4H-SiC in P63mc, Si on C's site next to a vacancy of C, on the quasi-cubic site of C and the quasi-cubic site of C, net spin 0 μB at charge +2 and 1 μB at charge +1 by r²SCAN → mass-weighted lattice relaxation ΔQ between the +2 and +1 charge states 1.67 amu^½ Å, maximum atomic displacement between charge states +2 and +1 0.21 Å
2H-aluminium nitride, manganese atom occupying an aluminum lattice site, net spin 4 μB at charge 0 and 5 μB at charge -1 by DD-r2SCAN → mass-weighted lattice relaxation ΔQ between the 0 and -1 charge states 1.17 amu^½ Å, maximum atomic displacement between charge states 0 and -1 0.20 Å